Simulation summary

Zn2Hg3SeTe4 [C2] / DFT (r2SCAN) / formation energy from the elements -0.36 eV/atom
Rb2Cu2TiS4 [P4_2/mcm], Hf-for-Ti substitution (HfTi), 1 of 4 replaced / DFT (r2SCAN) / lattice parameter along the a axis 5.620 angstrom / length of lattice vector c 13.32 angstrom / mean dopant–neighbour distance over the 4 closest atoms 2.375 angstrom / volume change per atom 1.290 %